{"formula": "HfC", "sg": "Fm3̄m", "case": "Sn diffusing by the vacancy mechanism, on C's site, paired with a vacancy of C", "xc": "r²SCAN", "remark": "not checked against measurements", "impurity–vacancy binding energy (positive if attractive) [eV]": 0.18}
{"formula": "AlOs", "sg": "Pm3̄m", "case": "Mo diffusing by the vacancy mechanism, on Al's site, paired with a vacancy of Al", "xc": "optB86b-vdW on r2SCAN geometries", "remark": "not checked against measurements; in the lowest pair an atom of Os has filled the Al vacancy and left its own site empty", "impurity–vacancy binding energy (positive if attractive) [eV]": 0.12}
{"formula": "RuSi", "sg": "Pm-3m", "case": "Sc migration by the vacancy mechanism, on Ru's site, paired with a vacancy of Ru", "xc": "RPBE on r2SCAN geometries", "remark": "not checked against measurements; may not be converged with the cell's size", "impurity–vacancy binding energy (positive if attractive) [eV]": 0.38}